We ran MACE-MPA-0 (machine-learned potential) on Ni₂CoFe (space group P4/mmm) and found that its lowest optical phonon at the zone centre (negative if imaginary) is 179.9 cm⁻¹.

When ordered W₀.₅Mo₂.₅Pt (space group P-4m2) is calculated with PET-OMat-S (machine-learned potential), the lowest optical phonon at the zone centre (negative if imaginary) is 80.88 cm⁻¹.

When CaO (space group P6₃/mmc) is calculated with DFT (PBEsol), the lowest optical phonon at the zone centre (negative if imaginary) is 181.4 cm⁻¹, the mean lattice thermal conductivity at 300 K is 15.86 W/(m K), the lattice thermal conductivity across the c axis at 300 K is 15.44 W/(m K), the lattice thermal conductivity along the c axis at 300 K is 16.71 W/(m K) and the mean lattice thermal conductivity at 300 K with a single isotope of each element is 16.28 W/(m K). Measurements on CaO (Fm-3m) find a thermal conductivity of 14 W/(m K) (ceramic, pore-free).

When Rh₂BaO₆ (space group P-31m) (on the lattice of CaRh2O6) is calculated with hybrid DFT (HSE06), the lowest optical phonon at the zone centre (negative if imaginary) is 73.47 cm⁻¹.

We ran PET-OMat-S (machine-learned potential) on NiAs-type SnPt (space group P6₃/mmc) and found that its lowest optical phonon at the zone centre (negative if imaginary) is 76.34 cm⁻¹.

We ran SG4 on Sn₂Zn₂As₃Sb (space group C2) (-1.6% biaxial strain in the (001) plane) and found that its lowest optical phonon at the zone centre (negative if imaginary) is 44.91 cm⁻¹.

We ran DFT (r2SCAN) on V₃B₄ (space group Immm) (+2% uniaxial strain along [100]) and found that its lowest optical phonon at the zone centre (negative if imaginary) is 244.8 cm⁻¹.

When Al₆Cu₂RhPt₃ (space group I4mm) (-1% biaxial strain in the (001) plane) is calculated with DFT (r2SCAN), the lowest optical phonon at the zone centre (negative if imaginary) is 61.98 cm⁻¹.

We ran r²SCAN+D3(BJ) on In₂CaSe₄ (space group I422) and found that its lowest optical phonon at the zone centre (negative if imaginary) is 29.60 cm⁻¹, its mean electronic relative permittivity is 6.737, its long-wavelength refractive index (mean over directions) is 2.595 and its birefringence (extraordinary less ordinary index) is 0.374.

We ran DFT-LDA on ordered In₀.₈Al₀.₂As (space group I-4m2) and found that its lowest optical phonon at the zone centre (negative if imaginary) is 44.42 cm⁻¹.

When WH (space group P63/mmc) (-4.5% biaxial strain in the (0001) plane, other dimensions held) is calculated with DFT-LDA, the lowest optical phonon at the zone centre (negative if imaginary) is 162.1 cm⁻¹.

When Zn₂HgMgTe₄ (space group P3m1) is calculated with hybrid DFT (HSE06), the lowest optical phonon at the zone centre (negative if imaginary) is 25.68 cm⁻¹.